Calculated properties

When the etch step (*Si)2(*SiF)SiF + H(g) → (*Si)2SiHF + *SiF• (H• breaking the Si-Si dimer bond) on F-terminated Si(100)-(2×1), one F per dimer atom (1.18 nm² supercell) is calculated with r2SCAN+rVV10, the bond length of the newly formed Si–H bond in the product state is 1.48 Å.